First-principles data

With HSE06, we obtain for the Mg<sub>Hf</sub>–Mg<sub>Hf</sub> center in orthorhombic HfO<sub>2</sub> [Pca2<sub>1</sub>] (charge -1, spin 1/2, about C1 symmetry, nucleus: Hf with 7 O at 2.06 to 2.28 Å, 4.14 Å from the atom with the most spin) (remark: this charge is never the stable one; the electron may be partly the host's own; the isotropic part lacks core polarization) a principal component of A(¹⁷⁷Hf) with the smallest absolute value of 0.94 MHz, a ¹⁷⁷Hf principal hyperfine coupling constant (middle by magnitude) of 0.98 MHz and a ¹⁷⁷Hf HFC principal value A<sub>ii</sub> (greatest in magnitude) of 2.20 MHz.
Calculations on the Al<sub>Si</sub>–Al<sub>Si</sub> center in zircon-type HfSiO<sub>4</sub> (charge -1, spin 1/2, about Cs symmetry, nucleus: Hf with 8 O at 2.07 to 2.32 Å, 2.19 Å from the atom with the most spin) with HSE06 (remark: this charge is never the stable one; the isotropic part lacks core polarization) yield a principal component of A(¹⁷⁷Hf) with the smallest absolute value of -14.4 MHz, a ¹⁷⁷Hf principal hyperfine coupling constant (middle by magnitude) of -14.9 MHz and a ¹⁷⁷Hf HFC principal value A<sub>ii</sub> (greatest in magnitude) of -16.9 MHz.